Relaxed structures from a DFT study of a Ga vacancy near the interface of pseudomorphic Al0.25Ga0.75N on GaN(0001)

They can include metastable forms and reference structures, such as a clean host or a free molecule. Learned potentials proposed many of the starting structures, and made any amorphous part.

A periodic cell (Al20Ga139N160, net moment 3 μB), relaxed in r2SCAN:
319
Lattice="12.7344 0 0 0 11.0283 0 0 0 25.7721" pbc="T T T"
N 3.183 1.839 0.667
N 6.366 1.841 0.713
N 9.549 1.839 0.667
N 12.733 1.841 0.712
N 1.589 4.595 0.712
N 4.776 4.595 0.713
N 7.956 4.595 0.713
N 11.143 4.595 0.713
N 3.183 7.355 0.712
N 6.366 7.353 0.668
N 9.549 7.354 0.713
N 12.733 7.353 0.667
N 1.592 10.109 0.712
N 4.773 10.109 0.712
N 7.959 10.109 0.713
N 11.139 10.109 0.712
Ga 1.596 0.923 1.336
Ga 4.769 0.923 1.337
Ga 7.963 0.923 1.338
Ga 11.136 0.923 1.337
Ga 3.182 3.671 1.337
Ga 6.366 3.677 1.35
Ga 9.549 3.671 1.338
Ga 12.733 3.677 1.349
Ga 1.585 6.437 1.336
Ga 4.779 6.437 1.338
Ga 7.953 6.437 1.339
Ga 11.146 6.437 1.337
Ga 3.182 9.191 1.348
Ga 6.366 9.185 1.337
Ga 9.549 9.191 1.349
Ga 12.733 9.185 1.336
N 1.592 0.921 3.292
N 4.772 0.921 3.292
N 7.959 0.92 3.293
N 11.139 0.921 3.292
N 3.182 3.675 3.292
N 6.366 3.677 3.301
N 9.549 3.675 3.293
N 12.732 3.678 3.3
N 1.588 6.436 3.292
N 4.776 6.435 3.293
N 7.955 6.434 3.295
N 11.142 6.435 3.293
N 3.182 9.191 3.3
N 6.366 9.188 3.293
N 9.548 9.19 3.3
N 12.732 9.188 3.292
Ga 3.183 1.839 3.932
Ga 6.366 1.838 3.931
Ga 9.549 1.839 3.934
Ga 12.732 1.838 3.928
Ga 1.591 4.597 3.929
Ga 4.774 4.596 3.931
Ga 7.958 4.596 3.933
Ga 11.14 4.596 3.93
Ga 3.182 7.351 3.93
Ga 6.366 7.353 3.935
Ga 9.549 7.352 3.932
Ga 12.733 7.352 3.933
Ga 1.589 10.11 3.928
Ga 4.776 10.11 3.928
Ga 7.957 10.11 3.931
Ga 11.141 10.11 3.928
N 3.183 1.839 5.885
N 6.366 1.838 5.886
N 9.548 1.839 5.887
N 12.732 1.839 5.883
N 1.591 4.598 5.883
N 4.774 4.596 5.886
N 7.958 4.595 5.889
N 11.14 4.596 5.886
N 3.183 7.352 5.885
N 6.366 7.352 5.889
N 9.549 7.352 5.887
N 12.733 7.352 5.887
N 1.59 10.109 5.883
N 4.776 10.109 5.882
N 7.957 10.11 5.887
N 11.139 10.109 5.882
Ga 1.59 0.92 6.512
Ga 4.775 0.918 6.52
Ga 7.957 0.919 6.525
Ga 11.14 0.918 6.518
Ga -0.001 3.679 6.519
Ga 3.181 3.679 6.52
Ga 6.365 3.676 6.526
Ga 9.55 3.676 6.526
Ga 1.591 6.435 6.525
Ga 4.773 6.433 6.525
Ga 7.958 6.432 6.525
Ga 11.141 6.433 6.525
Ga 3.184 9.191 6.518
Ga 6.366 9.191 6.524
Ga 9.549 9.19 6.524
Ga 12.73 9.191 6.518
N 1.589 0.92 8.472
N 4.773 0.916 8.472
N 7.957 0.919 8.48
N 11.14 0.916 8.47
N 0.002 3.68 8.472
N 3.178 3.679 8.472
N 6.363 3.675 8.484
N 9.551 3.675 8.481
N 1.59 6.439 8.48
N 4.772 6.433 8.48
N 7.957 6.431 8.48
N 11.142 6.433 8.48
N 3.185 9.193 8.472
N 6.366 9.189 8.479
N 9.548 9.189 8.481
N 12.729 9.193 8.469
Ga 0.007 1.833 9.103
Ga 3.171 1.834 9.104
Ga 6.362 1.834 9.118
Ga 9.553 1.835 9.115
Ga 1.591 4.6 9.115
Ga 4.768 4.594 9.119
Ga 7.958 4.593 9.118
Ga 11.144 4.594 9.118
Ga 9.549 7.349 9.116
Ga 3.182 7.357 9.118
Ga 6.366 7.351 9.114
Ga 12.732 7.358 9.115
Ga 1.589 10.121 9.101
Ga 4.775 10.111 9.114
Ga 7.956 10.109 9.116
Ga 11.142 10.11 9.114
N 3.336 1.929 11.014
N 12.576 1.928 11.013
N 1.588 9.928 11.012
N 6.371 1.831 11.075
N 9.544 1.834 11.069
N 1.593 4.612 11.073
N 4.773 4.604 11.075
N 7.96 4.592 11.074
N 11.137 4.603 11.075
N 9.546 7.348 11.073
N 3.19 7.351 11.075
N 6.37 7.351 11.068
N 12.726 7.352 11.07
N 4.787 10.106 11.072
N 7.955 10.108 11.073
N 11.133 10.106 11.072
Ga 4.779 0.899 11.73
Ga 7.96 0.915 11.716
Ga 11.134 0.899 11.728
Ga 0.014 3.695 11.717
Ga 3.166 3.694 11.729
Ga 6.363 3.672 11.701
Ga 9.552 3.671 11.712
Ga 1.589 6.449 11.713
Ga 4.781 6.437 11.716
Ga 7.956 6.429 11.713
Ga 11.137 6.436 11.716
Ga 3.207 9.198 11.718
Ga 6.372 9.184 11.715
Ga 9.543 9.186 11.703
Ga 12.709 9.195 11.729
N 6.367 3.676 13.649
N 4.754 0.934 13.678
N 7.99 0.935 13.674
N 11.102 0.933 13.677
N 9.55 3.639 13.673
N 3.185 3.653 13.678
N 12.733 3.686 13.654
N 1.56 6.454 13.674
N 4.809 6.454 13.675
N 7.927 6.451 13.673
N 11.17 6.452 13.675
N 3.19 9.187 13.655
N 6.367 9.155 13.675
N 9.548 9.19 13.651
N 12.725 9.15 13.678
N 1.622 0.938 13.852
Ga 6.372 1.84 14.293
Al 9.547 1.839 14.28
Ga 12.721 1.845 14.272
Al 3.204 1.852 14.266
Ga 1.591 4.599 14.297
Ga 4.78 4.6 14.292
Ga 7.958 4.595 14.289
Ga 11.138 4.598 14.292
Al 12.731 7.35 14.28
Ga 3.185 7.351 14.293
Al 6.369 7.354 14.28
Ga 9.548 7.353 14.292
Ga 1.589 10.097 14.273
Ga 4.777 10.109 14.299
Ga 7.958 10.109 14.293
Ga 11.139 10.108 14.299
N 3.194 1.845 16.172
N 9.549 1.839 16.172
N 6.369 1.875 16.248
N 12.726 1.879 16.246
N 4.808 4.58 16.248
N 7.928 4.578 16.246
N 11.171 4.58 16.247
N 3.184 7.387 16.248
N 6.368 7.354 16.173
N 9.549 7.389 16.248
N 12.732 7.351 16.173
N 1.622 10.083 16.246
N 7.989 10.092 16.248
N 1.56 4.58 16.25
N 4.745 10.092 16.252
N 11.109 10.091 16.251
Ga 1.597 0.924 16.832
Al 6.367 3.677 16.848
Al 12.732 3.679 16.847
Al 3.183 9.19 16.847
Al 9.549 9.191 16.85
Ga 4.772 0.923 16.853
Ga 7.965 0.923 16.853
Ga 11.135 0.924 16.852
Ga 3.184 3.673 16.852
Ga 9.55 3.67 16.852
Ga 1.585 6.439 16.853
Ga 4.782 6.438 16.853
Ga 7.952 6.437 16.852
Ga 11.147 6.438 16.853
Ga -0.001 9.183 16.852
Ga 6.368 9.183 16.854
N 6.367 3.677 18.739
N 12.733 3.678 18.738
N 3.183 9.191 18.739
N 9.549 9.191 18.74
N 1.625 0.94 18.797
N 4.743 0.939 18.809
N 7.991 0.939 18.809
N 11.108 0.939 18.808
N 3.183 3.64 18.808
N 9.55 3.639 18.808
N 1.558 6.454 18.809
N 4.808 6.453 18.809
N 7.925 6.453 18.808
N 11.174 6.453 18.809
N 6.367 9.152 18.81
N 12.733 9.153 18.808
Ga 0.001 1.845 19.408
Al 3.181 1.838 19.407
Ga 6.367 1.846 19.413
Al 9.55 1.839 19.412
Ga 1.585 4.593 19.412
Ga 4.781 4.593 19.413
Ga 7.953 4.592 19.413
Ga 11.147 4.593 19.413
Al -0.001 7.353 19.412
Ga 3.183 7.36 19.413
Al 6.367 7.353 19.413
Ga 9.55 7.359 19.414
Ga 1.597 10.109 19.408
Ga 4.769 10.107 19.413
Ga 7.964 10.107 19.414
Ga 11.136 10.107 19.413
N 3.182 1.839 21.297
N 9.55 1.839 21.3
N -0.001 7.353 21.3
N 6.367 7.353 21.301
N 0 1.877 21.367
N 6.366 1.877 21.37
N 1.558 4.577 21.369
N 4.808 4.577 21.37
N 7.925 4.577 21.37
N 11.174 4.577 21.37
N 3.183 7.391 21.37
N 9.55 7.391 21.371
N 1.624 10.092 21.367
N 4.742 10.091 21.37
N 7.991 10.091 21.371
N 11.109 10.091 21.37
Ga 1.597 0.924 21.972
Ga 4.767 0.924 21.973
Ga 7.965 0.924 21.974
Ga 11.136 0.924 21.973
Al -0.001 3.676 21.974
Ga 3.182 3.669 21.973
Al 6.366 3.677 21.975
Ga 9.55 3.669 21.974
Ga 1.584 6.438 21.974
Ga 4.781 6.438 21.974
Ga 7.952 6.438 21.975
Ga 11.148 6.438 21.974
Ga -0.001 9.184 21.973
Al 3.182 9.191 21.974
Ga 6.366 9.184 21.974
Al 9.55 9.191 21.975
N 1.626 0.94 23.929
N 4.739 0.94 23.929
N 7.993 0.94 23.93
N 11.107 0.94 23.929
N 3.182 3.636 23.929
N 9.549 3.637 23.93
N 6.366 3.677 23.867
N 12.733 3.677 23.866
N 1.556 6.454 23.93
N 4.809 6.454 23.93
N 7.923 6.454 23.93
N 11.176 6.454 23.93
N -0.001 9.151 23.929
N 3.182 9.191 23.866
N 6.366 9.151 23.93
N 9.55 9.191 23.867
Ga -0.001 1.843 24.532
Al 3.183 1.839 24.541
Ga 6.366 1.843 24.532
Al 9.55 1.839 24.541
Ga 1.587 4.593 24.532
Ga 4.778 4.594 24.532
Ga 7.954 4.594 24.533
Ga 11.145 4.594 24.532
Al -0.001 7.353 24.541
Ga 3.183 7.357 24.532
Al 6.366 7.353 24.542
Ga 9.55 7.357 24.533
Ga 1.594 10.108 24.532
Ga 4.77 10.108 24.532
Ga 7.962 10.108 24.533
Ga 11.138 10.108 24.532

A periodic cell (Al20Ga139N160, charge +1, net moment 4 μB), relaxed in r2SCAN:
319
Lattice="12.7344 0 0 0 11.0283 0 0 0 25.7721" pbc="T T T"
N -0.001 1.841 0.716
N 3.182 1.839 0.671
N 6.366 1.841 0.715
N 9.549 1.839 0.67
N 1.589 4.595 0.715
N 4.776 4.595 0.715
N 7.956 4.595 0.715
N 11.143 4.595 0.715
N 3.183 7.355 0.715
N 6.366 7.353 0.669
N 9.549 7.354 0.715
N 12.733 7.353 0.669
N 1.592 10.109 0.716
N 4.773 10.109 0.716
N 7.959 10.109 0.714
N 11.139 10.109 0.716
Ga 1.596 0.923 1.336
Ga 4.769 0.923 1.336
Ga 7.963 0.922 1.336
Ga 11.136 0.923 1.336
Ga 3.183 3.671 1.336
Ga 6.366 3.677 1.348
Ga 9.549 3.671 1.336
Ga 12.732 3.677 1.348
Ga 1.585 6.437 1.335
Ga 4.78 6.437 1.336
Ga 7.953 6.437 1.337
Ga 11.146 6.437 1.336
Ga 3.182 9.191 1.348
Ga 6.367 9.184 1.335
Ga 9.549 9.19 1.347
Ga 12.733 9.185 1.336
N 1.592 0.921 3.296
N 4.772 0.921 3.295
N 7.959 0.92 3.293
N 11.139 0.921 3.295
N 3.183 3.675 3.295
N 6.367 3.677 3.301
N 9.548 3.675 3.293
N 12.732 3.677 3.302
N 1.589 6.436 3.292
N 4.777 6.435 3.293
N 7.956 6.434 3.295
N 11.142 6.435 3.293
N 3.182 9.191 3.302
N 6.367 9.188 3.293
N 9.548 9.19 3.3
N 12.733 9.188 3.295
Ga 3.183 1.839 3.927
Ga 6.367 1.839 3.924
Ga 9.548 1.84 3.927
Ga 12.732 1.838 3.923
Ga 1.591 4.598 3.922
Ga 4.775 4.597 3.924
Ga 7.958 4.596 3.927
Ga 11.138 4.597 3.924
Ga 3.183 7.35 3.924
Ga 6.367 7.353 3.93
Ga 9.549 7.352 3.926
Ga 12.732 7.351 3.927
Ga 1.59 10.109 3.923
Ga 4.777 10.109 3.922
Ga 7.957 10.11 3.926
Ga 11.14 10.109 3.921
N 3.183 1.839 5.89
N 6.368 1.839 5.884
N 9.547 1.84 5.885
N 12.732 1.839 5.888
N 1.591 4.6 5.881
N 4.776 4.597 5.884
N 7.958 4.595 5.887
N 11.138 4.597 5.883
N 3.183 7.35 5.883
N 6.367 7.352 5.888
N 9.549 7.352 5.886
N 12.732 7.35 5.885
N 1.59 10.109 5.888
N 4.778 10.108 5.88
N 7.957 10.11 5.886
N 11.138 10.108 5.88
Ga 1.59 0.919 6.499
Ga 4.78 0.916 6.506
Ga 7.957 0.918 6.516
Ga 11.135 0.916 6.505
Ga 3.183 3.684 6.506
Ga 6.367 3.677 6.517
Ga 9.548 3.677 6.517
Ga 12.732 3.684 6.505
Ga 1.591 6.436 6.515
Ga 4.775 6.434 6.516
Ga 7.958 6.432 6.517
Ga 11.139 6.434 6.516
Ga 3.188 9.187 6.505
Ga 6.368 9.19 6.516
Ga 9.547 9.189 6.516
Ga 12.726 9.188 6.505
N 1.59 0.92 8.486
N 4.779 0.914 8.465
N 7.957 0.918 8.476
N 11.136 0.914 8.464
N 0.001 3.685 8.466
N 3.18 3.685 8.465
N 6.364 3.675 8.48
N 9.55 3.675 8.477
N 1.591 6.438 8.477
N 4.774 6.434 8.476
N 7.958 6.431 8.477
N 11.14 6.434 8.476
N 3.19 9.189 8.466
N 6.367 9.19 8.476
N 9.548 9.189 8.479
N 12.725 9.19 8.464
Ga 3.186 1.841 9.063
Ga 6.367 1.836 9.105
Ga 9.548 1.837 9.103
Ga 12.728 1.841 9.063
Ga 1.591 4.601 9.104
Ga 4.774 4.597 9.106
Ga 7.959 4.595 9.11
Ga 11.139 4.598 9.105
Ga 9.547 7.35 9.108
Ga 3.185 7.352 9.105
Ga 6.368 7.351 9.106
Ga 12.73 7.354 9.103
Ga 1.589 10.105 9.063
Ga 4.778 10.109 9.104
Ga 7.957 10.109 9.108
Ga 11.139 10.109 9.103
N 3.389 1.959 10.988
N 12.523 1.958 10.988
N 1.588 9.87 10.989
N 6.375 1.836 11.068
N 9.542 1.839 11.062
N 1.593 4.609 11.069
N 4.778 4.603 11.068
N 7.96 4.595 11.07
N 11.133 4.604 11.068
N 3.189 7.344 11.069
N 9.545 7.348 11.069
N 12.727 7.347 11.064
N 6.37 7.351 11.063
N 4.786 10.107 11.069
N 7.955 10.11 11.069
N 11.134 10.106 11.069
Ga 4.809 0.89 11.734
Ga 7.959 0.913 11.714
Ga 11.103 0.889 11.733
Ga 0.005 3.726 11.721
Ga 3.175 3.724 11.734
Ga 6.369 3.676 11.7
Ga 9.546 3.675 11.711
Ga 1.589 6.449 11.713
Ga 4.788 6.438 11.714
Ga 7.956 6.43 11.711
Ga 11.13 6.439 11.715
Ga 3.228 9.177 11.722
Ga 6.377 9.182 11.713
Ga 9.538 9.183 11.702
Ga 12.687 9.175 11.733
N 6.367 3.676 13.646
N 9.549 9.191 13.648
N 4.753 0.934 13.676
N 7.99 0.935 13.67
N 11.103 0.932 13.677
N 9.55 3.639 13.67
N 0 3.686 13.653
N 3.185 3.653 13.676
N 1.56 6.454 13.672
N 4.809 6.454 13.671
N 7.927 6.451 13.67
N 11.17 6.453 13.671
N 3.19 9.189 13.653
N 6.366 9.156 13.671
N 12.724 9.151 13.677
N 1.622 0.938 13.921
Ga 6.379 1.843 14.298
Al 9.542 1.841 14.284
Al 3.234 1.869 14.295
Ga 12.693 1.861 14.301
Ga 1.591 4.601 14.307
Ga 4.787 4.605 14.297
Ga 7.959 4.597 14.293
Ga 11.132 4.602 14.297
Ga 3.187 7.345 14.299
Al 12.729 7.344 14.285
Al 6.37 7.354 14.282
Ga 9.546 7.353 14.296
Ga 1.59 10.064 14.301
Ga 4.781 10.107 14.307
Ga 7.958 10.108 14.297
Ga 11.133 10.105 14.308
N 3.192 1.844 16.181
N 9.549 1.839 16.172
N 6.368 1.874 16.247
N 4.807 4.579 16.247
N 7.927 4.577 16.244
N 11.171 4.579 16.246
N 3.184 7.388 16.247
N 6.367 7.353 16.171
N 9.549 7.389 16.246
N 12.733 7.352 16.173
N 7.989 10.092 16.247
N 12.726 1.879 16.255
N 1.56 4.58 16.252
N 1.621 10.084 16.255
N 4.745 10.091 16.252
N 11.109 10.091 16.253
Ga 1.597 0.924 16.856
Ga 4.777 0.92 16.865
Ga 7.965 0.922 16.86
Ga 11.128 0.922 16.864
Ga 3.184 3.679 16.865
Al 6.368 3.677 16.854
Ga 9.548 3.67 16.858
Al 12.731 3.684 16.858
Ga 1.584 6.441 16.862
Ga 4.784 6.439 16.86
Ga 7.952 6.436 16.857
Ga 11.145 6.438 16.86
Al 3.188 9.187 16.858
Ga 6.37 9.181 16.86
Al 9.547 9.189 16.855
Ga 12.728 9.179 16.864
N 6.366 3.677 18.74
N 12.733 3.678 18.742
N 3.183 9.191 18.743
N 9.549 9.191 18.741
N 1.624 0.939 18.806
N 4.742 0.939 18.812
N 7.991 0.939 18.81
N 11.108 0.939 18.812
N 3.183 3.64 18.812
N 9.55 3.639 18.809
N 1.558 6.454 18.811
N 4.808 6.453 18.81
N 7.925 6.452 18.808
N 11.174 6.453 18.81
N 6.366 9.153 18.811
N 12.733 9.153 18.812
Ga -0.001 1.846 19.42
Al 3.183 1.839 19.418
Ga 6.368 1.847 19.421
Al 9.549 1.84 19.419
Ga 1.584 4.593 19.422
Ga 4.782 4.593 19.421
Ga 7.952 4.593 19.419
Ga 11.146 4.593 19.421
Ga 3.183 7.359 19.422
Al 6.367 7.353 19.418
Ga 9.549 7.359 19.42
Al 12.733 7.352 19.419
Ga 1.597 10.107 19.42
Ga 4.77 10.106 19.422
Ga 7.964 10.107 19.421
Ga 11.134 10.106 19.422
N 3.182 1.839 21.302
N 9.55 1.839 21.303
N -0.001 7.353 21.304
N 6.366 7.353 21.303
N -0.001 1.877 21.372
N 6.366 1.877 21.373
N 1.558 4.577 21.373
N 4.807 4.577 21.373
N 7.925 4.577 21.372
N 11.174 4.577 21.373
N 3.183 7.391 21.373
N 9.55 7.391 21.372
N 1.624 10.091 21.372
N 4.741 10.091 21.373
N 7.991 10.091 21.373
N 11.108 10.091 21.373
Ga 1.597 0.924 21.98
Ga 4.768 0.924 21.979
Ga 7.965 0.923 21.98
Ga 11.135 0.924 21.979
Ga 3.183 3.669 21.979
Al 6.366 3.677 21.98
Ga 9.549 3.669 21.979
Al 12.733 3.677 21.98
Ga 1.584 6.438 21.98
Ga 4.781 6.438 21.98
Ga 7.951 6.437 21.979
Ga 11.148 6.438 21.98
Ga -0.001 9.183 21.98
Al 3.182 9.191 21.98
Ga 6.366 9.183 21.979
Al 9.549 9.191 21.98
N 1.625 0.94 23.933
N 4.739 0.94 23.933
N 7.992 0.94 23.933
N 11.107 0.94 23.933
N 3.182 3.636 23.933
N 9.549 3.637 23.933
N 6.366 3.677 23.87
N 12.733 3.676 23.87
N 1.556 6.454 23.933
N 4.809 6.454 23.933
N 7.923 6.454 23.932
N 11.176 6.454 23.933
N -0.001 9.151 23.933
N 3.182 9.191 23.87
N 6.366 9.151 23.933
N 9.55 9.191 23.87
Ga -0.001 1.843 24.535
Al 3.183 1.839 24.544
Ga 6.366 1.843 24.535
Al 9.55 1.839 24.544
Ga 1.587 4.593 24.535
Ga 4.778 4.594 24.535
Ga 7.954 4.594 24.535
Ga 11.145 4.594 24.535
Ga 3.183 7.357 24.535
Al 6.366 7.353 24.544
Ga 9.549 7.357 24.535
Al 12.733 7.353 24.543
Ga 1.594 10.108 24.535
Ga 4.77 10.108 24.535
Ga 7.962 10.108 24.534
Ga 11.137 10.108 24.535

A periodic cell (Al20Ga139N160, charge +1, net moment 2 μB), relaxed in r2SCAN:
319
Lattice="12.7344 0 0 0 11.0283 0 0 0 25.7721" pbc="T T T"
N 3.179 1.84 0.673
N 6.362 1.842 0.718
N 9.545 1.841 0.671
N 12.729 1.843 0.718
N 1.586 4.597 0.718
N 4.772 4.596 0.718
N 7.952 4.596 0.718
N 11.139 4.598 0.717
N 3.179 7.356 0.72
N 6.363 7.353 0.673
N 9.547 7.357 0.718
N 12.731 7.355 0.674
N 1.589 10.11 0.719
N 4.77 10.11 0.719
N 7.957 10.11 0.718
N 11.137 10.11 0.717
Ga 1.591 0.924 1.337
Ga 4.765 0.924 1.338
Ga 7.959 0.924 1.338
Ga 11.131 0.924 1.335
Ga 3.178 3.672 1.339
Ga 9.545 3.673 1.337
Ga 12.729 3.681 1.348
Ga 1.582 6.438 1.34
Ga 4.776 6.437 1.339
Ga 7.95 6.439 1.339
Ga 11.143 6.44 1.339
Ga 6.364 9.186 1.338
Ga 12.73 9.187 1.339
Ga 6.362 3.678 1.35
Ga 3.179 9.192 1.351
Ga 9.547 9.193 1.35
N 1.583 0.924 3.299
N 4.764 0.923 3.3
N 7.952 0.923 3.298
N 11.129 0.923 3.295
N 3.174 3.676 3.301
N 6.358 3.68 3.306
N 9.543 3.679 3.298
N 12.725 3.684 3.304
N 1.583 6.437 3.302
N 4.77 6.436 3.301
N 7.951 6.439 3.298
N 11.139 6.441 3.3
N 3.176 9.193 3.309
N 6.362 9.19 3.298
N 9.546 9.195 3.307
N 12.729 9.193 3.301
Ga 3.174 1.84 3.932
Ga 6.358 1.841 3.928
Ga 9.54 1.843 3.931
Ga 12.72 1.845 3.916
Ga 1.584 4.598 3.932
Ga 4.765 4.597 3.932
Ga 7.95 4.6 3.928
Ga 11.132 4.603 3.928
Ga 3.177 7.353 3.931
Ga 6.36 7.354 3.934
Ga 9.544 7.357 3.93
Ga 12.728 7.358 3.935
Ga 1.585 10.115 3.929
Ga 4.772 10.111 3.927
Ga 7.952 10.113 3.929
Ga 11.138 10.115 3.931
N 3.166 1.836 5.898
N 6.353 1.841 5.89
N 9.536 1.846 5.891
N 12.709 1.853 5.875
N 1.581 4.596 5.899
N 4.758 4.594 5.897
N 7.944 4.601 5.889
N 11.129 4.608 5.891
N 3.175 7.354 5.895
N 6.357 7.351 5.894
N 9.544 7.361 5.891
N 12.73 7.363 5.898
N 1.587 10.122 5.897
N 4.773 10.109 5.889
N 7.954 10.113 5.89
N 11.141 10.119 5.897
Ga 1.553 0.939 6.499
Ga 4.765 0.916 6.512
Ga 7.944 0.923 6.518
Ga 11.128 0.933 6.515
Ga 3.17 3.673 6.525
Ga 6.355 3.679 6.521
Ga 9.536 3.687 6.517
Ga 12.714 3.683 6.514
Ga 1.584 6.435 6.524
Ga 4.767 6.431 6.525
Ga 7.953 6.438 6.521
Ga 11.135 6.446 6.522
Ga 3.181 9.193 6.513
Ga 6.366 9.189 6.519
Ga 9.547 9.199 6.521
Ga 12.732 9.2 6.523
N 4.751 0.908 8.479
N 7.935 0.923 8.478
N 11.116 0.941 8.482
N 1.508 0.962 8.473
N 3.16 3.645 8.502
N 6.348 3.676 8.484
N 9.532 3.693 8.473
N 12.703 3.693 8.483
N 1.585 6.428 8.488
N 4.762 6.421 8.489
N 7.958 6.441 8.48
N 11.145 6.461 8.483
N 0.02 9.217 8.499
N 3.181 9.197 8.483
N 6.372 9.183 8.478
N 9.56 9.207 8.485
Ga 3.135 1.79 9.062
Ga 6.344 1.837 9.108
Ga 9.516 1.858 9.105
Ga 1.572 4.588 9.11
Ga 4.75 4.577 9.118
Ga 7.94 4.604 9.111
Ga 11.113 4.626 9.109
Ga 6.361 7.343 9.112
Ga 0.006 7.373 9.115
Ga 3.174 7.35 9.11
Ga 9.547 7.368 9.115
Ga 4.789 10.097 9.11
Ga 7.959 10.114 9.111
Ga 11.15 10.133 9.108
Ga 1.61 10.166 9.06
Ga 12.664 1.881 9.165
N 3.02 1.524 11.058
N 6.331 1.823 11.069
N 9.527 1.866 11.055
N 1.54 4.526 11.068
N 4.696 4.514 11.079
N 7.928 4.603 11.067
N 11.119 4.635 11.062
N 3.165 7.343 11.07
N 6.355 7.318 11.066
N 0.044 7.438 11.072
N 9.565 7.381 11.072
N 4.829 10.069 11.068
N 7.98 10.111 11.069
N 11.21 10.198 11.066
N 1.782 10.388 11.057
N 2.014 0.663 11.589
Ga 12.653 3.575 11.645
Ga 4.808 0.841 11.742
Ga 7.959 0.919 11.711
Ga 11.198 1.044 11.657
Ga 3.095 3.582 11.734
Ga 6.343 3.665 11.705
Ga 9.525 3.702 11.704
Ga 1.576 6.409 11.716
Ga 4.759 6.391 11.711
Ga 7.967 6.439 11.711
Ga 11.165 6.477 11.71
Ga 3.264 9.168 11.726
Ga 6.411 9.152 11.717
Ga 9.592 9.229 11.7
Ga 0.051 9.297 11.731
N 11.128 0.958 13.626
N 6.367 3.668 13.645
N 12.724 3.652 13.601
N 3.198 9.176 13.65
N 9.576 9.201 13.639
N 4.754 0.92 13.675
N 7.996 0.935 13.662
N 3.177 3.604 13.664
N 9.547 3.648 13.657
N 1.565 6.431 13.664
N 4.809 6.433 13.662
N 7.939 6.453 13.666
N 11.188 6.459 13.661
N 6.383 9.144 13.671
N 0.031 9.169 13.66
N 1.627 0.929 13.918
Al 3.211 1.826 14.316
Ga 6.38 1.834 14.297
Al 9.557 1.845 14.259
Ga 12.727 1.841 14.301
Ga 1.577 4.569 14.277
Ga 4.774 4.58 14.287
Ga 7.959 4.597 14.29
Ga 11.144 4.596 14.271
Ga 3.189 7.332 14.295
Al 6.374 7.341 14.277
Al 0.012 7.353 14.27
Ga 9.562 7.359 14.285
Ga 1.616 10.093 14.322
Ga 4.793 10.092 14.31
Ga 7.975 10.107 14.29
Ga 11.162 10.131 14.276
N 3.209 1.838 16.2
N 9.56 1.835 16.152
N 6.376 1.868 16.244
N 1.561 4.567 16.23
N 4.807 4.57 16.237
N 7.931 4.574 16.24
N 11.18 4.577 16.226
N 6.372 7.345 16.166
N 0.007 7.354 16.158
N 3.19 7.379 16.242
N 9.558 7.389 16.236
N 7.999 10.089 16.239
N 11.124 10.096 16.229
N 12.73 1.877 16.259
N 1.635 10.072 16.271
N 4.754 10.083 16.253
Ga 1.604 0.919 16.849
Al 6.371 3.672 16.848
Ga 9.557 3.666 16.844
Ga 1.588 6.43 16.848
Ga 11.155 6.435 16.844
Al 9.562 9.191 16.842
Ga 4.785 0.914 16.872
Ga 7.977 0.921 16.851
Ga 11.139 0.923 16.858
Al 0 3.676 16.852
Ga 3.186 3.669 16.863
Ga 4.789 6.429 16.854
Ga 7.961 6.434 16.85
Ga 0.004 9.179 16.859
Al 3.195 9.178 16.864
Ga 6.38 9.175 16.856
N 0.002 3.678 18.739
N 6.37 3.674 18.736
N 3.192 9.184 18.748
N 9.558 9.19 18.731
N 1.628 0.936 18.807
N 4.75 0.933 18.818
N 7.998 0.937 18.803
N 11.111 0.935 18.808
N 3.185 3.639 18.812
N 9.555 3.636 18.799
N 1.562 6.449 18.801
N 4.813 6.448 18.806
N 7.931 6.45 18.803
N 11.18 6.45 18.799
N 0.001 9.149 18.809
N 6.375 9.149 18.807
Ga 0.004 1.843 19.414
Al 3.187 1.835 19.415
Ga 6.374 1.843 19.419
Al 9.555 1.838 19.414
Ga 1.587 4.591 19.419
Ga 4.785 4.589 19.419
Ga 7.957 4.59 19.412
Ga 11.15 4.591 19.414
Al 0.003 7.349 19.413
Al 6.372 7.349 19.414
Ga 3.187 7.353 19.419
Ga 9.556 7.358 19.411
Ga 1.602 10.104 19.415
Ga 4.777 10.1 19.423
Ga 7.972 10.104 19.414
Ga 11.14 10.104 19.418
N 3.185 1.837 21.302
N 9.552 1.838 21.301
N 0.002 7.351 21.3
N 6.369 7.351 21.301
N 0.001 1.876 21.37
N 6.37 1.876 21.373
N 1.559 4.576 21.373
N 4.81 4.575 21.373
N 7.927 4.575 21.368
N 11.175 4.576 21.37
N 3.185 7.387 21.373
N 9.553 7.39 21.368
N 1.626 10.089 21.372
N 4.745 10.088 21.376
N 7.994 10.09 21.37
N 11.111 10.09 21.372
Ga 1.599 0.922 21.977
Ga 4.77 0.922 21.978
Ga 7.967 0.922 21.978
Ga 11.137 0.923 21.977
Al -0.001 3.676 21.977
Ga 3.184 3.667 21.978
Al 6.369 3.676 21.978
Ga 9.551 3.669 21.977
Ga 1.585 6.436 21.979
Ga 4.784 6.436 21.979
Ga 7.954 6.436 21.975
Ga 11.15 6.437 21.976
Ga 0.001 9.181 21.977
Al 3.184 9.189 21.979
Ga 6.37 9.181 21.978
Al 9.552 9.19 21.977
N 1.625 0.94 23.934
N 4.739 0.94 23.934
N 7.992 0.94 23.934
N 11.106 0.94 23.933
N 3.182 3.637 23.934
N 9.549 3.637 23.933
N 6.366 3.677 23.871
N 12.732 3.677 23.87
N 1.555 6.454 23.935
N 4.809 6.454 23.935
N 7.923 6.454 23.932
N 11.176 6.455 23.933
N 3.182 9.19 23.872
N 6.366 9.15 23.934
N 9.549 9.191 23.87
N 12.733 9.15 23.933
Al 3.182 1.839 24.544
Ga 6.365 1.843 24.535
Al 9.549 1.839 24.543
Ga 12.732 1.843 24.535
Ga 1.586 4.594 24.535
Ga 4.777 4.594 24.535
Ga 7.953 4.594 24.535
Ga 11.144 4.595 24.534
Ga 3.182 7.357 24.536
Al 6.366 7.352 24.544
Ga 9.549 7.357 24.535
Al 12.732 7.353 24.545
Ga 1.594 10.108 24.535
Ga 4.77 10.107 24.535
Ga 7.962 10.108 24.535
Ga 11.137 10.108 24.534
